DFT results

## MnIn2TeO8 (space group Cmmm)
r2SCAN+U results
dE_g/dP: 25.2 meV/GPa
computed slope of Eg versus the natural logarithm of volume: -4.26 eV
computed direct band gap deformation potential ∂Eg,dir/∂ln V: -4.45 eV
logarithmic volume derivative of the magnetic moment: 0.68
bulk modulus under hydrostatic loading: 169 GPa

## trigonal Cs3Pb2MgF9 (space group P-3m1, No. 164)
r2SCAN results
electric field gradient (EFG) Vzz at lead nuclei: -1.64 ×10²¹ V/m²
electric field gradient asymmetry η at the lead nucleus: 0.00
electric field gradient (EFG) Vzz at magnesium nuclei: -0.006 ×10²¹ V/m²
electric field gradient asymmetry η at the magnesium nucleus: 0.00
Mg quadrupolar coupling constant CQ (absolute value): 0.028 MHz
highest-frequency Mg NQR line: 0.008 MHz

## tetragonal Rb4FeTeCl12 (space group P4/mmm, No. 123)
r2SCAN+U+rVV10 results
volume: 27 Å^3/atom

## α-zirconium diiodide
r2SCAN+rVV10 shifted to the HSE06 gap results
computed blueshift of the absorption onset from the bandgap: 0.20 eV
direct-transition absorption onset at α = 10 × 10⁴ cm⁻¹: 0.98 eV
direct absorption coefficient at 589 nm: 14 per μm
η_max of an ideal 0.5 μm thick solar cell (direct transitions only): 19.0 %

## HfTi3Sn2C2 (space group P3m1)
r2SCAN results
electric field gradient (EFG) Vzz at hafnium nuclei: 12.5 ×10²¹ V/m²
electric field gradient asymmetry η at the hafnium nucleus: 0.00
Hf quadrupolar coupling constant CQ (absolute value): 1016 MHz
highest-frequency Hf NQR line: 218 MHz

## monoclinic La6Ru2Zn (space group C2/m, No. 12)
r2SCAN results
Fermi-level density of states: 0.88 per eV per atom

## monoclinic Tl3Y2PuSe6 (space group C2/m, No. 12)
r2SCAN+rVV10 results
electron density-of-states effective mass: 9.3 m₀
conduction band effective density of states Nc at 300 K: 7.1e+20 per cm³
ΔE to next CB (same spin): 0.00 eV
energy separation to the opposite-spin conduction band minimum: 0.82 eV
mh: 25 m₀
valence band DOS mass: 6.5 m₀

## tetragonal Cu3Ga4Se8 (space group P-4, No. 81)
r2SCAN results
occupation n_3d per Cu atom: 9.7
mean energy of the filled copper 3d states measured from the Fermi level: -1.81 eV
occupation n_4s per Ga atom: 1.1
mean energy of the filled gallium 4s states measured from the Fermi level: -7.35 eV
occupation n_4p per Ga atom: 1.7
occupation n_4p per Se atom: 4.5